We ran DFT-r2SCAN on the point defect Vac_O^{0} (next to 2 Nb and 1 V) in NbO4V (#51) (supercell size: 24 atoms) and found that its N(E) within ~0.4 eV of E_F is 0.386 states/eV per atom, its near-E_F spin polarization is 49.63 %, its total spin magnetic moment of the cell is 6.031 μB and its max. atomic spin moment m_s is 1.258 μB.

We ran DFT-HSE06 on Au substituting for Pt in PtNiGe2 (P21/m) (12.5% Au) and found that its N(E) within ~0.4 eV of E_F is 0.271 states/eV per atom.